First-principles data

compound & space group & system & method & remark & formation energy [eV] \\
\hline
Pd1 Ti1 Zn2 & F$\bar{4}$3m & neutral Zn vacancy (next to 4 Pd and 4 Zn), 32-atom cell, from the pure elements & PBEsol & - & 2.2 \\
Ti3Mo13 & Amm2 & neutral Mo vacancy (site 4 of 7), 32-atom cell, Ti-rich & MACE-MPA-0 (machine-learned potential) & - & 3.2 \\
K2 S5 Sn2 & C2/c & neutral S vacancy (site 2 of 3), 36-atom cell, from the pure elements & PET-MAD-S 1.6 (machine-learned potential) & - & 1.4 \\
K2SnSe3 & P-1 & neutral Se interstitial, 36-atom cell, from the pure elements & HSE06 & - & 0.6 \\
In1 Ni2 Pd1 Sb1 & P3m1 & neutral In-on-Pd antisite defect, 30-atom cell, from the pure elements & r²SCAN & doubtful & 0.5 \\
O1 Sc3 Zn1 & Pm$\bar{3}$m & neutral Sc vacancy, 40-atom cell, from the pure elements & r²SCAN & - & 1.6 \\
Ba1 I1 O6 Tl1 & P312 & neutral interstitial Cu, 27-atom cell, from the pure elements & SevenNet-0 (machine-learned potential) & doubtful: a label or description may not fit the structure that was computed & 0.8 \\
Mg2Au4AgZn & P4/mmm & neutral N interstitial, 32-atom cell, from the pure elements & PET-MAD-S 1.6 (machine-learned potential) & - & 1.8 \\
Mg1 Pb3 Sn2 Te6 & P$\bar{1}$ & neutral Te vacancy (next to 3 Pb and 3 Sn), 36-atom cell, from the pure elements & optB86b-vdW & doubtful: it includes the strain energy of another functional's geometry & 2.2 \\
Al6 Cu3 Sr2 & P31m & neutral interstitial N, 33-atom cell, from the pure elements & SevenNet-l3i5 (machine-learned potential) & - & -0.9 \\
Ir1 Rh1 Ta1 & P6$_{3}$/mmc & neutral Ir vacancy, 36-atom cell, from the pure elements & N12 & doubtful: it includes the strain energy of another functional's geometry & 3.0 \\
P1 Si3 Te4 Y8 & R$\bar{3}$m & neutral Te vacancy (site 2 of 2), 32-atom cell, from the pure elements & r²SCAN & - & 4.3 \\
Ga4Al4N7As & Cm & neutral O interstitial, 32-atom cell, from the pure elements & PBEsol & - & -1.2 \\
Ni1 Pd1 Sn1 Zr1 & F$\bar{4}$3m & neutral Sn vacancy, 32-atom cell, from the pure elements & PBEsol & - & 2.5 \\
cubic K$_{2}$IrBr$_{6}$ & - & neutral Br vacancy, 36-atom cell, from the pure elements & r2SCAN+SOC & doubtful: it includes the strain energy of another functional's geometry & 1.4 \\
Mg4 Pb4 S7 Se1 & C2/m & neutral S vacancy (site 4 of 4), 32-atom cell, from the pure elements & HSE06 & doubtful: it includes the strain energy of another functional's geometry & 2.6 \\
Hf4 Ir1 Zn3 & Pmmm & neutral Hf vacancy (next to 8 Zn), 32-atom cell, from the pure elements & MS-B86bl & doubtful: it includes the strain energy of another functional's geometry & 1.4 \\
Hg4 Se2 Te3 Zn1 & Imm2 & neutral Se interstitial, 30-atom cell, from the pure elements & MS0 & doubtful: it includes the strain energy of another functional's geometry & 1.0 \\
As1 Au1 Bi1 & P2$_{1}$3 & neutral Au-on-Bi antisite defect, 24-atom cell, from the pure elements & r2SCAN+D3(BJ)-ATM & doubtful: it includes the strain energy of another functional's geometry & 1.0 \\
Ga2 In5 Se2 Te5 & P1 & neutral Se vacancy (next to 6 In), 42-atom cell, from the pure elements & LDA & doubtful: it includes the strain energy of another functional's geometry & 1.7 \\
Sr3Mn2O7 & I4/mmm & neutral Sr vacancy (12-fold site), 48-atom cell, from the pure elements & r²SCAN & not the ground state & 9.9 \\
Ti2RhPtCu2Al2 & P-4m2 & neutral Cu vacancy (site 1 of 2), 32-atom cell, from the pure elements & PBEsol & - & 0.5 \\
Ag1 Au2 Cu2 Pd2 & C2/m & neutral Pd vacancy, 28-atom cell, from the pure elements & r²SCAN & - & 1.1 \\
Te1 Zr7 & Fm$\bar{3}$m & neutral Te-on-Zr antisite defect (next to 12 Zr), 32-atom cell, Zr-rich & PET-OMat-S (machine-learned potential) & - & 0.0 \\